DFT results

Compound; Space group; Case; Functional; Remark; Result
magnesium nickel boride (Mg3Ni20B6); Fm-3m; neutral vacant Ni site, 32f (0.39, 0.39, 0.39), under nickel-rich growth conditions; r²SCAN; -; "unrelaxed defect formation energy 1.88 eV; change in total magnetic moment 0.0 μB"
yttrium ruthenium silicide (Y3Ru4Si12); Cmce; neutral vacant Si site, Wyckoff position 8d at (0.29, 0, 0), in the Si-rich limit; r²SCAN; -; "unrelaxed defect formation energy 1.34 eV; change in total magnetic moment 0.0 μB"
bismuth copper oxide (Bi2CuO4); P4/ncc; neutral vacant O site, O-rich limit; r²SCAN; -; "unrelaxed defect formation energy 3.58 eV; change in total magnetic moment 0.0 μB"
bismuthinite (Bi2S3); Pnma; neutral vacant Bi site, Wyckoff position 4c at (0.01, 0.25, 0.17), Bi-rich limit; r²SCAN+rVV10; -; "unrelaxed defect formation energy 4.92 eV; change in total magnetic moment 1 μB"
LaOS; Cmce; neutral S vacancy, S-rich; r²SCAN; -; "unrelaxed defect formation energy 1.38 eV; change in total magnetic moment 0.0 μB"
Zr3Al3N; Fd-3m; neutral N vacancy, N-rich; r²SCAN; -; "unrelaxed defect formation energy 4.19 eV; change in total magnetic moment 0.0 μB"
As4 Hg2 Si1 Sn1; I-4; neutral vacant Sn site, Sn-rich limit; r²SCAN+rVV10; -; "unrelaxed defect formation energy 3.90 eV; change in total magnetic moment 0.0 μB"
titanium molybdenum carbide (TiMoC2); R3m; neutral vacant C site, Wyckoff 3a, (x, y, z) = (0, 0, 0.42), C-rich chemical potentials; r²SCAN; -; "unrelaxed defect formation energy 2.29 eV; change in total magnetic moment 0.0 μB"
magnesium niobium oxide (Mg3Nb6O11); P-3m1; neutral vacant O site, Wyckoff position 2d (1/3, 2/3, 0.81), O-rich conditions; r²SCAN; -; "unrelaxed defect formation energy 5.55 eV; change in total magnetic moment 0.0 μB"
langasite-type Ba3Ga3NbSi2O14; -; neutral vacant O site, Wyckoff site 6g, x = 0.11, y = 0.89, z = 0.77, oxygen-rich environment; r²SCAN; -; "unrelaxed defect formation energy 5.59 eV; change in total magnetic moment 0.0 μB"
zincblende MgS; -; neutral vacant Mg site, Mg-rich limit; r²SCAN; -; "unrelaxed defect formation energy 6.84 eV; change in total magnetic moment 2 μB"
niobium boride (Nb3B4); Immm; neutral vacant B site, under B-rich conditions, 4i site with fractional coordinates 0, 0, 0.44; r²SCAN; -; "unrelaxed defect formation energy 1.54 eV; change in total magnetic moment 0.0 μB"
strontium scandium oxide (Sr2Sc2O5); C2/m; neutral vacant O site, under O-rich conditions, 4i site with fractional coordinates 0.15, 0, 0.55; r²SCAN; Another defect let the crystal relax to a form that is 4 meV per atom lower, so the crystal is unstable at 0 K, and these numbers are for the undistorted form; "unrelaxed defect formation energy 6.80 eV; change in total magnetic moment 0.0 μB"
ordered Cd0.75Zn0.25Se; P-43m; neutral vacant Se site, Se-rich limit; r²SCAN+rVV10; -; "unrelaxed defect formation energy 3.99 eV; change in total magnetic moment 0.0 μB"
ZnTa2O6; P42/mnm; neutral Zn vacancy, Zn-rich; r²SCAN; -; "unrelaxed defect formation energy 7.37 eV; change in total magnetic moment 0.0 μB"
MgAuGa; P-62m; neutral Mg vacancy, Mg-rich; r²SCAN; -; unrelaxed defect formation energy 1.60 eV
ThCr2Si2-type NdIr2Si2; -; neutral vacant Ir site, Ir-rich limit; r²SCAN; -; "unrelaxed defect formation energy 2.84 eV; change in net magnetisation with 4f moments omitted 0.0 μB"
tantalum nickel silicide (Ta3Ni2Si); Fd-3m; neutral vacant Ni site, Ni-rich limit; r²SCAN; -; "unrelaxed defect formation energy 2.58 eV; change in total magnetic moment 0.0 μB"
3R-WS2; R3m; neutral vacant S site, Wyckoff 3a, (x, y, z) = (0, 0, 0.25), S-rich chemical potentials; r²SCAN+rVV10; -; "unrelaxed defect formation energy 3.46 eV; change in total magnetic moment 0.0 μB"
Pd-Zn compound Pd2Zn; Pnma; neutral vacant Pd site, Wyckoff position 4c at (0.04, 0.25, 0.22), Pd-rich limit; r²SCAN; -; "unrelaxed defect formation energy 1.40 eV; change in total magnetic moment 0.0 μB"
Sr-Mg-Ag compound SrMg2Ag; Cmcm; neutral vacant Mg site, Mg-rich limit; r²SCAN; -; "unrelaxed defect formation energy 1.21 eV; change in total magnetic moment 0.0 μB"
AcNpN3; R-3c; neutral N vacancy, N-rich; r²SCAN; -; unrelaxed defect formation energy 2.57 eV
PtCu3; Pm-3m; neutral Pt vacancy, Pt-rich; r²SCAN; -; "unrelaxed defect formation energy 2.09 eV; change in total magnetic moment 0.0 μB"
bismuth scandium oxide (BiScO3); Pnma; neutral vacant Bi site, Wyckoff position 8d at (0.13, 0.0, 0.32), in the Bi-rich limit; r²SCAN; -; "unrelaxed defect formation energy 7.96 eV; change in total magnetic moment 1 μB"